Relaxed structures from a DFT study of Pt on Si's site next to interstitial Na in Si (Fd-3m)

They can include metastable forms and reference structures, such as a clean host or a free molecule. Learned potentials proposed many of the starting structures, and made any amorphous part.

A periodic cell (NaPtSi255, charge +1), relaxed in HSE06:
257
Lattice="-10.8781 10.8781 10.8781 10.8781 -10.8781 10.8781 10.8781 10.8781 -10.8781" pbc="T T T"
Si 10.883 8.152 -8.153
Si 8.159 10.853 -8.154
Si 9.53 6.799 -6.784
Si 6.796 9.502 -6.791
Si 12.242 9.509 -6.794
Si 9.518 12.208 -6.792
Si 6.737 14.815 -6.704
Si 5.439 5.446 -5.437
Si 10.897 5.445 -5.416
Si 8.162 8.152 -5.43
Si 5.434 10.851 -5.424
Si 10.883 10.862 -5.431
Si 8.17 13.527 -5.388
Si 9.525 4.091 -4.066
Si 14.966 4.083 -4.064
Si 6.798 6.798 -4.071
Si 4.07 9.504 -4.066
Si 9.522 9.508 -4.069
Si 12.267 6.799 -4.047
Si 6.79 12.195 -4.045
Si 5.437 2.725 -2.718
Si 10.882 2.731 -2.707
Si 8.16 5.445 -2.709
Si 13.641 5.442 -2.672
Si 5.437 8.152 -2.71
Si 10.887 8.156 -2.708
Si 8.161 10.853 -2.696
Si 5.437 13.595 -2.721
Si 2.723 16.322 -2.725
Si 9.518 1.362 -1.358
Si 6.8 4.08 -1.357
Si 4.077 6.795 -1.353
Si 9.523 6.8 -1.351
Si 4.076 12.241 -1.359
Si 9.517 12.232 -1.354
Si 1.364 14.969 -1.363
Si 6.796 14.954 -1.359
Si 17.689 4.038 -1.35
Si 12.249 4.082 -1.345
Si 6.795 9.506 -1.344
Si 2.73 2.697 0.005
Si 8.158 2.72 0.002
Si 13.575 2.679 -0.001
Si 19.035 2.656 -0.012
Si 5.438 5.437 0.004
Si 10.885 5.441 0.005
Si 2.721 8.17 -0.003
Si 8.162 8.156 0.008
Si 0.021 10.928 -0.012
Si 5.439 10.883 0.001
Si 2.73 13.616 -0.003
Si 8.157 13.596 0.001
Si 0.005 16.325 -0.003
Si 0.008 21.733 -0.003
Si 16.343 5.319 0.093
Si 1.365 1.336 1.357
Si 12.22 1.335 1.365
Si 17.67 1.321 1.366
Si 6.798 1.36 1.359
Si 14.928 4.002 1.389
Si 4.08 4.073 1.359
Si 9.521 4.08 1.358
Si 1.381 6.8 1.361
Si 6.798 6.8 1.359
Si 12.248 6.799 1.361
Si 4.08 9.526 1.362
Si 9.522 9.519 1.362
Si -1.351 9.62 1.363
Si 6.799 12.239 1.362
Si 1.372 12.271 1.364
Si -1.355 14.974 1.36
Si 4.087 14.966 1.363
Si 1.364 17.678 1.361
Si -1.355 20.382 1.361
Si 5.441 -2.719 2.722
Si 2.725 -0.012 2.723
Si 8.156 0.002 2.72
Si 13.579 -0.028 2.72
Si 16.286 2.641 2.739
Si 0.009 2.683 2.73
Si 5.438 2.716 2.72
Si 10.881 2.721 2.716
Si 2.72 5.429 2.723
Si 8.161 5.445 2.711
Si 13.61 5.433 2.712
Si 5.438 8.162 2.717
Si 10.885 8.158 2.715
Si -2.717 10.942 2.731
Si 2.731 10.903 2.715
Si 8.159 10.879 2.719
Si 0.009 13.623 2.724
Si 5.443 13.603 2.721
Si -2.713 16.326 2.726
Si 2.726 16.323 2.722
Si 0.044 8.237 2.804
Si 4.082 -4.077 4.083
Si 9.508 -4.081 4.083
Si 14.946 -4.079 4.088
Si 6.795 -1.354 4.081
Si 12.222 -1.373 4.083
Si 14.929 1.308 4.099
Si 4.074 1.359 4.08
Si 9.516 1.367 4.074
Si 1.348 4.073 4.074
Si 6.795 4.095 4.062
Si 12.245 4.079 4.076
Si -1.447 6.773 4.085
Si 4.077 6.803 4.073
Si 9.523 6.799 4.072
Si 6.8 9.518 4.077
Si -4.063 9.558 4.068
Si 1.403 9.58 4.135
Si -1.35 12.279 4.092
Si 4.088 12.251 4.088
Si -4.077 14.971 4.082
Si 1.37 14.971 4.089
Si 5.438 -5.439 5.443
Si 10.865 -5.438 5.445
Si 2.724 -2.722 5.447
Si 8.152 -2.715 5.441
Si 5.437 0.003 5.443
Si 10.876 0.007 5.433
Si 2.713 2.72 5.438
Si 8.161 2.748 5.414
Si 13.595 2.713 5.438
Si -0.034 5.42 5.423
Si 5.436 5.446 5.431
Si 10.886 5.443 5.429
Si 16.312 5.434 5.435
Si -2.747 8.171 5.442
Si 8.16 8.154 5.43
Si 5.437 10.874 5.438
Si 10.884 10.868 5.427
Si 2.722 13.606 5.45
Si 8.156 13.593 5.441
Si 13.58 -2.723 5.452
Si 2.725 8.152 5.451
Si -0.012 10.907 5.459
Si -2.719 13.621 5.451
Si 9.509 -6.801 6.804
Si 14.961 -6.795 6.793
Si 6.79 -4.073 6.8
Si 12.211 -4.078 6.815
Si 4.075 -1.359 6.805
Si 9.508 -1.342 6.789
Si 1.355 1.359 6.799
Si 6.79 1.408 6.762
Si 12.233 1.362 6.8
Si -1.371 4.065 6.808
Si 4.068 4.094 6.786
Si 9.521 4.092 6.789
Si 14.951 4.078 6.797
Si -4.089 6.794 6.799
Si 1.331 6.799 6.782
Si 6.798 6.801 6.791
Si 12.265 6.8 6.769
Si -1.368 9.523 6.797
Si 4.083 9.515 6.805
Si 9.525 9.508 6.786
Si -4.076 12.249 6.798
Si 6.802 12.227 6.799
Si 1.363 12.252 6.815
Si 13.603 -5.431 8.148
Si 8.172 0.079 8.102
Si 5.433 2.747 8.145
Si 2.701 5.444 8.145
Si 10.896 8.154 8.138
Si 8.16 10.856 8.147
Si 8.13 -5.448 8.161
Si 5.438 -2.716 8.169
Si 10.848 -2.696 8.172
Si 2.718 0.007 8.161
Si 13.594 0.002 8.159
Si -0.003 2.714 8.164
Si 10.884 2.739 8.151
Si -2.726 5.436 8.158
Si 8.161 5.447 8.151
Si -5.441 8.16 8.156
Si -0.013 8.158 8.154
Si 5.44 8.152 8.158
Si -2.723 10.885 8.158
Si 2.714 10.869 8.159
Si 5.431 13.577 8.159
Si 6.743 -1.209 9.418
Si 12.279 -6.857 9.465
Si 9.438 -4.047 9.511
Si 1.369 -1.36 9.524
Si 12.23 -1.35 9.524
Si 4.053 1.409 9.501
Si 9.52 1.394 9.511
Si 1.343 4.093 9.515
Si 6.796 4.096 9.511
Si -6.796 6.798 9.516
Si -1.371 6.8 9.516
Si 4.067 6.799 9.51
Si 9.53 6.8 9.505
Si -9.508 9.507 9.509
Si -4.08 9.519 9.515
Si 1.351 9.513 9.516
Si 6.801 9.506 9.516
Si -6.792 12.227 9.511
Si 4.076 12.219 9.522
Si 9.527 12.199 9.507
Si 4.154 -4.083 9.603
Si 10.92 -5.512 10.796
Si 2.734 -2.715 10.888
Si 7.976 -2.492 10.866
Si 0.004 -0.001 10.882
Si 5.413 0.075 10.861
Si 2.702 2.747 10.878
Si 8.16 2.746 10.874
Si -5.436 5.441 10.877
Si -0.013 5.445 10.878
Si 5.432 5.447 10.875
Si -8.153 8.155 10.877
Si -2.727 8.158 10.877
Si 2.709 8.152 10.875
Si 8.165 8.152 10.873
Si -5.436 10.874 10.878
Si -0.015 10.865 10.877
Si 5.433 10.854 10.876
Si 9.509 -6.884 12.232
Pt 6.781 -4.074 12.208
Na 9.46 -4.072 12.239
Si 4.07 -1.3 12.211
Si 1.349 1.379 12.234
Si 6.794 1.399 12.233
Si -1.368 4.084 12.238
Si 4.071 4.095 12.239
Si -4.082 6.8 12.239
Si 1.348 6.799 12.239
Si 6.799 6.799 12.238
Si -6.795 9.514 12.237
Si -1.371 9.512 12.24
Si 4.071 9.503 12.238
Si 5.484 -2.628 13.516
Si 7.944 -5.635 13.602
Si 2.709 0.03 13.598
Si -0.01 2.729 13.6
Si 5.434 2.744 13.6
Si -2.726 5.44 13.6
Si 2.709 5.446 13.602
Si -0.014 8.152 13.599
Si 5.433 8.152 13.602
Si 4.151 -4.079 14.879
Si 1.373 -1.362 14.943
Si -1.359 1.358 14.957
Si 4.078 1.378 14.954
Si -4.079 4.08 14.963
Si 1.351 4.085 14.961
Si 2.761 -2.723 16.272
Si 5.433 0.02 16.315
Si 2.715 2.728 16.317
Si 4.088 -1.363 17.662
Si 1.363 1.348 17.663
Si 2.723 -0.007 19.027
Si -0.012 2.693 19.018

A periodic cell (NaPtSi255, net moment 3 μB), relaxed in r2SCAN:
257
Lattice="-10.8885 10.8885 10.8885 10.8885 -10.8885 10.8885 10.8885 10.8885 -10.8885" pbc="T T T"
Si 9.537 9.53 -9.53
Si 10.888 8.164 -8.163
Si 8.2 10.858 -8.135
Pt 6.897 9.437 -6.714
Si 5.447 5.444 -5.442
Si 8.236 8.097 -5.375
Si 5.476 10.857 -5.41
Si 10.888 10.885 -5.442
Si 8.167 13.602 -5.443
Si 4.087 4.083 -4.084
Si 9.528 4.081 -4.082
Si 14.971 4.085 -4.087
Si 6.81 6.785 -4.063
Si 12.251 6.803 -4.081
Si 4.08 9.53 -4.073
Si 9.548 9.522 -4.062
Si 6.802 12.252 -4.072
Si 4.087 14.992 -4.059
Si 5.444 2.721 -2.72
Si 10.888 2.72 -2.722
Si 2.726 5.447 -2.724
Si 8.168 5.425 -2.703
Si 13.612 5.444 -2.722
Si 5.447 8.164 -2.722
Si 10.908 8.164 -2.702
Si 2.716 10.887 -2.71
Si 8.168 10.885 -2.722
Si 5.445 13.616 -2.71
Si 2.717 16.346 -2.708
Si 4.084 1.36 -1.361
Si 1.366 4.086 -1.363
Si 12.248 4.084 -1.361
Si 4.087 6.806 -1.361
Si 9.528 6.804 -1.359
Si 1.355 9.528 -1.353
Si 6.806 9.526 -1.362
Si 9.526 12.245 -1.361
Si 4.082 12.25 -1.358
Si 1.358 14.974 -1.355
Si 6.804 4.07 -1.348
Si 5.443 -0.001 0.001
Si 2.724 2.723 0
Si 8.165 2.714 0.008
Si 13.61 2.722 0
Si 5.444 5.443 0.001
Si 10.888 5.444 0.002
Si 0.013 5.458 -0.004
Si 2.726 8.169 -0.001
Si 8.166 8.166 0
Si -0.005 10.888 0.005
Si 5.445 10.887 -0.001
Si 2.721 13.611 0.003
Si 8.163 13.606 -0.001
Si -0.003 16.335 0.005
Si 17.803 1.439 1.283
Si 4.082 -1.359 1.363
Si 1.364 1.362 1.36
Si 6.803 1.356 1.365
Si 12.234 1.368 1.354
Si -1.338 4.104 1.366
Si 4.084 4.083 1.362
Si 9.522 4.086 1.361
Si 14.964 4.098 1.355
Si 1.369 6.813 1.362
Si 6.804 6.806 1.36
Si 12.246 6.81 1.361
Si -1.364 9.528 1.364
Si 4.084 9.529 1.36
Si 9.526 9.528 1.36
Si 1.36 12.249 1.362
Si 6.803 12.247 1.36
Si -1.362 14.971 1.365
Si 4.083 14.971 1.362
Si 1.361 17.694 1.365
Si 5.442 -2.721 2.723
Si 2.72 -0.001 2.723
Si 8.164 -0.002 2.724
Si 13.562 -0.003 2.725
Na 16.314 0.016 2.705
Si 0.011 2.727 2.724
Si 5.443 2.721 2.723
Si 10.878 2.726 2.724
Si 16.335 2.77 2.725
Si 2.727 5.448 2.722
Si 8.162 5.446 2.723
Si -2.719 5.452 2.721
Si 13.606 5.454 2.724
Si 0.001 8.169 2.722
Si 5.444 8.168 2.721
Si 10.886 8.17 2.723
Si -2.724 10.89 2.723
Si 2.723 10.888 2.721
Si 8.164 10.888 2.721
Si 0.001 13.609 2.722
Si 5.444 13.609 2.721
Si -2.72 16.333 2.725
Si 2.723 16.331 2.722
Si 4.081 -4.083 4.083
Si 1.36 -1.362 4.085
Si 6.803 -1.361 4.083
Si 12.234 -1.374 4.095
Si -1.351 1.364 4.081
Si 4.082 1.359 4.081
Si 9.522 1.361 4.085
Si -4.072 4.097 4.096
Si 1.368 4.089 4.083
Si 6.803 4.082 4.082
Si 12.222 4.11 4.079
Si -1.358 6.808 4.083
Si 4.086 6.807 4.083
Si 9.517 6.815 4.082
Si -4.085 9.529 4.083
Si 1.361 9.529 4.082
Si 6.804 9.528 4.082
Si 4.087 12.245 4.081
Si 9.525 12.246 4.083
Si -1.363 12.251 4.082
Si -4.082 14.972 4.084
Si 1.373 14.958 4.083
Si 6.803 14.971 4.082
Si -1.341 17.673 4.088
Si 14.893 1.439 4.193
Si 5.444 -5.442 5.441
Si 10.891 -5.443 5.442
Si 2.721 -2.723 5.445
Si 8.166 -2.718 5.44
Si 13.619 -2.723 5.445
Si 5.442 -0.001 5.443
Si 10.88 0.001 5.449
Si 2.721 2.717 5.441
Si 8.163 2.723 5.445
Si -0.002 5.441 5.442
Si 5.443 5.442 5.442
Si -5.447 5.452 5.449
Si 10.871 5.461 5.449
Si -2.727 8.166 5.44
Si 2.72 8.165 5.441
Si 8.161 8.171 5.445
Si -5.444 10.89 5.443
Si -0.003 10.888 5.441
Si 5.445 10.886 5.443
Si -2.722 13.611 5.445
Si 2.73 13.602 5.443
Si 0.019 16.313 5.447
Si 13.541 2.791 5.507
Si 6.803 -4.074 6.796
Si 12.253 -4.081 6.803
Si 4.081 -1.36 6.805
Si 9.524 -1.361 6.809
Si 1.361 1.357 6.805
Si 6.804 1.358 6.803
Si 12.228 1.356 6.829
Si -1.364 4.079 6.804
Si 4.083 4.074 6.798
Si 9.522 4.085 6.808
Si -4.084 6.808 6.809
Si 1.358 6.803 6.8
Si 6.805 6.801 6.802
Si 12.247 6.81 6.808
Si -6.803 9.529 6.803
Si -1.371 9.529 6.796
Si 4.082 9.525 6.801
Si 9.53 9.528 6.802
Si 1.358 12.249 6.801
Si 6.807 12.25 6.801
Si -4.085 12.251 6.804
Si -0.017 8.162 8.15
Si 8.17 -5.428 8.15
Si 5.444 -2.719 8.164
Si 10.891 -2.72 8.165
Si 2.723 0 8.168
Si 8.163 0 8.168
Si -0.003 2.717 8.165
Si 5.444 2.716 8.162
Si 10.874 2.726 8.18
Si -2.725 5.441 8.165
Si 2.717 5.43 8.153
Si 8.164 5.445 8.169
Si -5.446 8.169 8.168
Si 5.442 8.162 8.159
Si 10.886 8.169 8.17
Si -8.162 10.889 8.163
Si -2.727 10.888 8.164
Si 2.718 10.886 8.157
Si 8.17 10.89 8.159
Si 5.445 13.614 8.157
Si 6.8 -6.779 9.501
Si 4.083 -4.079 9.525
Si 9.529 -4.078 9.526
Si 1.373 -1.36 9.541
Si 6.803 -1.36 9.528
Si 4.083 1.36 9.527
Si 9.519 1.36 9.536
Si -4.085 4.089 9.535
Si 1.358 4.077 9.525
Si 6.804 4.075 9.522
Si -6.805 6.813 9.536
Si -1.367 6.803 9.525
Si 4.087 6.781 9.506
Si 9.525 6.807 9.531
Si -9.52 9.528 9.522
Si -4.085 9.529 9.528
Si 1.334 9.532 9.501
Si 6.817 9.514 9.513
Si -1.366 12.249 9.525
Si 4.075 12.256 9.513
Si 8.229 -8.097 10.82
Si 2.652 8.103 10.819
Si 5.447 10.885 10.84
Si 5.445 -5.435 10.885
Si 2.73 -2.721 10.897
Si 8.167 -2.719 10.887
Si 0.001 0 10.89
Si 5.444 0.001 10.89
Si 2.721 2.719 10.888
Si 8.163 2.723 10.893
Si -5.445 5.448 10.894
Si -0.014 5.43 10.884
Si 5.445 5.432 10.883
Si -8.168 8.169 10.893
Si -2.726 8.165 10.887
Si 8.167 8.165 10.898
Si -10.877 10.887 10.884
Si -0.01 10.887 10.885
Si 6.807 -4.079 12.249
Si 4.082 4.08 12.248
Si 6.802 6.795 12.247
Si 4.004 9.417 12.171
Si -1.366 9.525 12.249
Si 4.087 -1.359 12.254
Si 1.36 1.36 12.25
Si 6.803 1.362 12.251
Si -1.369 4.074 12.251
Si -4.085 6.807 12.253
Si 1.339 6.781 12.254
Si 5.445 -2.721 13.613
Si 2.723 0.001 13.611
Si -0.004 2.717 13.611
Si 5.445 2.723 13.612
Si -2.725 5.442 13.61
Si 2.716 5.433 13.611
Si 5.475 8.132 13.642
Si -0.009 8.162 13.609
Si 4.082 -4.079 14.974
Si 1.361 -1.36 14.971
Si 4.085 1.362 14.97
Si 1.355 4.076 14.971
Si -1.365 6.801 14.972
Si 4.08 6.795 14.969
Si 2.72 -2.719 16.334
Si 0.001 0.001 16.331
Si -2.722 2.723 16.33
Si 2.726 2.724 16.33
Si 1.369 1.361 17.686
Si -1.36 4.085 17.689
Si 0.013 2.726 19.042
Si -1.337 1.357 20.396

A periodic cell (NaPtSi255, net moment 3 μB), relaxed in HSE06:
257
Lattice="-10.8781 10.8781 10.8781 10.8781 -10.8781 10.8781 10.8781 10.8781 -10.8781" pbc="T T T"
Si 9.529 9.52 -9.521
Si 10.878 8.156 -8.155
Si 8.193 10.849 -8.129
Si 12.237 9.517 -6.797
Pt 6.893 9.423 -6.704
Si 5.442 5.439 -5.437
Si 8.235 8.082 -5.362
Si 5.468 10.849 -5.404
Si 10.878 10.875 -5.437
Si 8.16 13.588 -5.437
Si 4.083 4.079 -4.079
Si 9.52 4.077 -4.077
Si 14.958 4.081 -4.083
Si 6.802 6.776 -4.057
Si 12.24 6.797 -4.077
Si 4.076 9.52 -4.068
Si 9.54 9.515 -4.057
Si 6.796 12.241 -4.068
Si 4.084 14.978 -4.054
Si 5.439 2.718 -2.717
Si 10.878 2.717 -2.718
Si 2.724 5.441 -2.721
Si 8.161 5.419 -2.699
Si 13.6 5.438 -2.718
Si 5.442 8.156 -2.719
Si 10.898 8.156 -2.699
Si 2.714 10.876 -2.707
Si 8.16 10.875 -2.719
Si 5.44 13.602 -2.707
Si 2.715 16.33 -2.705
Si 4.08 1.359 -1.359
Si 1.366 4.081 -1.361
Si 12.237 4.079 -1.36
Si 4.083 6.799 -1.359
Si 9.52 6.797 -1.357
Si 1.354 9.519 -1.351
Si 6.8 9.517 -1.36
Si 4.078 12.239 -1.356
Si 9.518 12.233 -1.359
Si 1.358 14.959 -1.353
Si 6.798 4.066 -1.346
Si 5.438 -0.001 0.002
Si 2.722 2.72 0
Si 8.157 2.711 0.009
Si 13.598 2.719 0.001
Si 5.439 5.437 0.002
Si 10.878 5.438 0.003
Si 0.014 5.452 -0.003
Si 2.724 8.161 -0.001
Si 8.159 8.158 0.001
Si -0.004 10.878 0.006
Si 5.44 10.877 0
Si 2.719 13.598 0.004
Si 8.155 13.592 0
Si -0.002 16.319 0.006
Si 17.785 1.437 1.283
Si 4.078 -1.359 1.362
Si 1.363 1.36 1.359
Si 6.797 1.355 1.365
Si 12.223 1.366 1.354
Si -1.336 4.1 1.365
Si 4.081 4.079 1.361
Si 9.514 4.081 1.361
Si 14.951 4.094 1.354
Si 1.368 6.806 1.361
Si 6.798 6.799 1.359
Si 12.235 6.803 1.361
Si -1.362 9.519 1.364
Si 4.081 9.52 1.36
Si 9.518 9.519 1.359
Si 1.359 12.237 1.362
Si 6.797 12.235 1.36
Si -1.36 14.957 1.364
Si 4.08 14.957 1.362
Si 1.36 17.677 1.365
Si 5.437 -2.719 2.721
Si 2.718 -0.002 2.721
Si 8.157 -0.002 2.722
Si 13.551 -0.003 2.723
Na 16.3 0.016 2.703
Si 0.012 2.724 2.722
Si 5.438 2.718 2.721
Si 10.869 2.723 2.722
Si 16.32 2.766 2.723
Si -2.715 5.446 2.719
Si 2.725 5.443 2.72
Si 8.155 5.441 2.721
Si 13.594 5.448 2.722
Si 0.002 8.16 2.72
Si 5.44 8.159 2.719
Si 10.876 8.162 2.721
Si -2.721 10.879 2.721
Si 2.721 10.877 2.719
Si 8.157 10.877 2.719
Si 0.002 13.596 2.72
Si 5.44 13.596 2.719
Si -2.718 16.317 2.723
Si 2.721 16.315 2.721
Si 4.078 -4.079 4.079
Si 6.797 -1.36 4.079
Si 12.224 -1.373 4.092
Si -1.349 1.362 4.078
Si 4.078 1.357 4.078
Si 9.514 1.359 4.082
Si -4.067 4.093 4.093
Si 1.367 4.085 4.079
Si 6.798 4.078 4.079
Si 12.212 4.105 4.076
Si -1.356 6.801 4.08
Si 4.083 6.8 4.079
Si 9.509 6.807 4.078
Si -4.08 9.52 4.079
Si 1.36 9.519 4.079
Si 6.798 9.518 4.078
Si -1.361 12.239 4.079
Si 4.084 12.233 4.078
Si 9.516 12.234 4.079
Si 1.373 14.944 4.079
Si -4.078 14.958 4.081
Si 6.797 14.956 4.079
Si -1.338 17.654 4.083
Si 14.88 1.437 4.188
Si 5.439 -5.438 5.437
Si 10.881 -5.438 5.438
Si 2.719 -2.721 5.44
Si 8.159 -2.716 5.435
Si 13.607 -2.721 5.441
Si 5.438 -0.002 5.438
Si 10.871 0.001 5.444
Si 2.718 2.714 5.437
Si 8.156 2.72 5.441
Si -5.441 5.446 5.444
Si -0.001 5.435 5.438
Si 5.438 5.436 5.438
Si 10.862 5.455 5.445
Si -2.724 8.157 5.435
Si 2.718 8.157 5.437
Si 8.154 8.162 5.441
Si -5.438 10.879 5.438
Si -0.002 10.877 5.436
Si 5.441 10.876 5.438
Si -2.719 13.597 5.44
Si 2.728 13.589 5.439
Si 0.02 16.297 5.442
Si 13.529 2.788 5.503
Si 6.797 -4.071 6.791
Si 12.242 -4.078 6.798
Si 4.078 -1.36 6.799
Si 9.515 -1.36 6.803
Si 1.36 1.355 6.799
Si 6.798 1.356 6.797
Si 12.217 1.355 6.824
Si -1.362 4.075 6.798
Si 4.08 4.07 6.792
Si 9.514 4.081 6.802
Si -4.079 6.801 6.803
Si 1.358 6.796 6.795
Si 6.799 6.794 6.797
Si 12.236 6.803 6.802
Si -6.795 9.519 6.797
Si -1.369 9.52 6.79
Si 4.079 9.516 6.795
Si 9.522 9.518 6.797
Si -4.08 12.239 6.799
Si 1.357 12.237 6.795
Si 6.801 12.238 6.795
Si 8.163 -5.423 8.143
Si 2.715 5.424 8.146
Si -0.017 8.153 8.143
Si 5.439 -2.717 8.157
Si 10.881 -2.718 8.158
Si 2.721 -0.001 8.161
Si 8.156 0 8.161
Si -0.002 2.714 8.157
Si 5.439 2.714 8.155
Si 10.865 2.723 8.173
Si -2.722 5.435 8.158
Si 8.157 5.44 8.162
Si -5.44 8.16 8.162
Si 5.438 8.154 8.152
Si 10.877 8.16 8.163
Si -8.153 10.878 8.155
Si -2.723 10.877 8.157
Si 2.716 10.876 8.15
Si 8.163 10.879 8.152
Si 5.441 13.601 8.15
Si 6.794 -6.773 9.493
Si 4.079 -4.076 9.517
Si 9.521 -4.075 9.517
Si 1.373 -1.359 9.532
Si 6.797 -1.359 9.52
Si 4.08 1.358 9.519
Si 9.51 1.358 9.528
Si -4.08 4.085 9.527
Si 1.357 4.073 9.517
Si 6.798 4.071 9.513
Si -6.798 6.806 9.528
Si -1.365 6.796 9.517
Si 4.084 6.774 9.498
Si 9.516 6.8 9.523
Si -9.511 9.519 9.513
Si -4.08 9.519 9.52
Si 1.333 9.522 9.493
Si 6.811 9.505 9.505
Si -1.364 12.237 9.517
Si 4.072 12.244 9.504
Si 8.222 -8.09 10.81
Si 2.651 8.095 10.81
Si 5.442 10.875 10.832
Si 5.441 -5.43 10.875
Si 2.728 -2.719 10.887
Si 8.16 -2.717 10.878
Si 0.002 -0.001 10.88
Si 5.44 0 10.88
Si 2.719 2.716 10.878
Si 8.155 2.72 10.884
Si -5.439 5.443 10.884
Si -0.014 5.424 10.875
Si 5.44 5.427 10.873
Si -8.16 8.161 10.884
Si -2.723 8.157 10.878
Si 8.16 8.157 10.888
Si -10.866 10.876 10.874
Si -0.009 10.876 10.875
Si 6.801 -4.075 12.239
Si 4.084 -1.358 12.243
Si 1.359 1.358 12.239
Si 6.797 1.36 12.241
Si -1.368 4.07 12.239
Si 4.078 4.076 12.237
Si -4.08 6.8 12.242
Si 1.339 6.774 12.243
Si 6.796 6.788 12.235
Si 4.001 9.41 12.161
Si -1.364 9.516 12.238
Si 5.441 -2.718 13.6
Si 2.721 0.001 13.599
Si -0.004 2.714 13.598
Si 5.44 2.72 13.599
Si -2.722 5.436 13.598
Si 2.714 5.427 13.6
Si 5.468 8.124 13.627
Si -0.008 8.154 13.597
Si 4.079 -4.075 14.96
Si 1.36 -1.359 14.957
Si 4.081 1.36 14.956
Si 1.354 4.071 14.957
Si -1.363 6.794 14.958
Si 4.076 6.788 14.956
Si 2.718 -2.717 16.319
Si 0.002 0 16.316
Si -2.718 2.72 16.315
Si 2.724 2.72 16.315
Si 1.368 1.359 17.67
Si -1.357 4.081 17.673
Si 0.014 2.723 19.024
Si -1.336 1.355 20.377
